First-principles data

formula; symmetry; case; method; result
ZnSb₂; #33; temperature: 900, bands: hse06, carriers: electrons, doping: 19; perturbation theory (r²SCAN); electronic permittivity, as AMSET was given it 12.8
Na₆Lu₈O₁₈; #14; -; r2SCAN; formation energy -2.79 eV per atom